Computed values

According to DFT (PBE), a sheet of CdHfCl6 (R3) (1 layer) has a CBM depth below vacuum of 4.31 eV. At the MACE-MPA-0 (machine-learned potential) level, InBP2 (R3m) shows a G_Hill of 22.46 GPa, a Hill-averaged Young's modulus of 61.01 GPa, a c11 of 84.30 GPa, a c12 of 42.13 GPa, a c13 of 76.16 GPa and a c33 of 180.0 GPa.